Formula  System  Functional  Remark  Result
a-In2O3  O atom (bonded to 4 In; 3.01 Å from the defect) at an O vacancy (charge +2; the missing O was bonded to 4 In; nearest metals In at 2.4 Å, In at 2.4 Å, In at 2.4 Å, In at 2.5 Å and In at 3.1 Å)  LAK on r2SCAN geometries  such values missed their lab check; a learned potential made the glass  quadrupole coupling C_Q of ¹⁷O 0.50 MHz
In-Ga-O in the amorphous phase (In:Ga at. ratio 3:1)  O atom (neighbours Ga at 1.85 Å (which has 4 O), In at 2.16 Å (5 O), In at 2.24 Å (3 O); 3.08 Å from the defect) at an O vacancy (charge 0; the missing O was bonded to 3 In; nearest metals In at 1.6 Å, In at 2.2 Å, In at 2.6 Å, In at 2.8 Å and Ga at 3.0 Å)  HSE06 on r2SCAN geometries  such values missed their lab check; a learned potential made the glass  quadrupole coupling C_Q of ¹⁷O 3.33 MHz; field-gradient asymmetry η 0.47
amorphous In-Ga-Zn-O (In:Ga:Zn = 4:2:3)  O atom (bonded to 1 In, 1 Ga and 1 Zn; to 1 In, 2 Ga and 1 Zn without the defect; 2.73 Å from the defect) at an O vacancy holding two H (charge 0; as two H on metals; the missing O was bonded to 1 In, 1 Ga and 2 Zn; nearest metals Ga at 1.6 Å, Zn at 1.9 Å, In at 2.5 Å, Zn at 2.7 Å and Zn at 3.4 Å)  LAK on r2SCAN geometries  such values missed their lab check; a learned potential made the glass  quadrupole coupling C_Q of ¹⁷O 4.08 MHz
amorphous In-Ga-Zn-O (In:Ga:Zn = 10:1:1)  O atom (bonded to 4 In; 3.61 Å from the defect) at an O vacancy with one H 3.1 Å away (charge -1; as H on metal; the missing O was bonded to 4 In; the metals nearest to the vacant site are In at 1.7 Å, In at 1.9 Å, In at 2.2 Å, In at 3.1 Å and In at 3.7 Å)  r2SCAN  such values missed their lab check; a learned potential made the glass; it may ionize in a larger cell; metals trap two of the electrons, and in HSE06 such forms are almost never as stable as charge +1  quadrupole coupling C_Q of ¹⁷O -0.83 MHz; field-gradient asymmetry η 0.78